| compound | symmetry | method | magnetization M [Bohr magnetons per atom] |
|---|---|---|---|
| Rb2PuF6 | P-3m1 | DFT-r2SCAN | 0.44 |